Computed values

[HSE06] quartz (silica) in P3₂21, no. 154, Al_Si–C_Si pair, spin-1/2 center with charge 0 and roughly C1 symmetry: total spin population on the Al atoms = 0.00 electrons, total spin population on the C atoms = 0.00 electrons, total spin population on the O atoms = 1.00 electrons, total spin population on the Si atoms = 0.00 electrons
[HSE06 ΔSCF on r2SCAN geometries] a-InGaZnO₄ model prepared by cooling at 270 K/ps, In atom (with a share of the trapped electrons; neighbours O at 2.19 and 2.21 Å; nearest metal Zn at 3.09 Å; 3.0 Å from the defect) at interstitial H (charge -1; as a hydroxyl; nearest metals Ga at 2.6 Å, Zn at 2.6 Å, Ga at 2.7 Å, Zn at 2.7 Å and In at 3.0 Å) (remark: not checked against measurements; a learned potential made the glass; it may ionize in a larger cell; metals trap two of the electrons, and in HSE06 such forms are almost never as stable as charge +1; includes a lasting rearrangement of the glass; without the cell's charged background, about 0.2 eV higher per unit of positive charge): In 3d XPS binding energy shift vs. the mean over In atoms in the defect-free film = -0.92 eV
[transition-state theory on optB88-vdW//r2SCAN+rVV10] bare Mo(110), bis(cyclopentadienyl)dihydridomolybdenum adsorbed on a full inhibitor layer of bis(dimethylamino)dimethylsilane (bound by SiMe2(NMe2)2 → SiC6H17N2* + ½ H2; 2.0 per nm²), less one molecule per cell,, 1.54 nm² cell, gas at 10 Pa (remark: not checked against measurements; with estimated vibrations): log10 of the equilibrium fractional coverage by the intact molecule at 250 °C, ignoring reactions = 0.0
[r2SCAN+rVV10] amorphous HfO₂ film surface with an areal OH density of 6.7/nm², reaction SiMe2(NMe2)2 → SiMe2(NMe2)* + NMe2* (SiMe2(NMe2)2 = bis(dimethylamino)dimethylsilane), 1.19 nm² periodic slab model (remark: not checked against measurements; one patch of a glass that a learned potential made; other bonds change too): E(adsorbed products) − E(separated reactants), with the surface annealed = -0.83 eV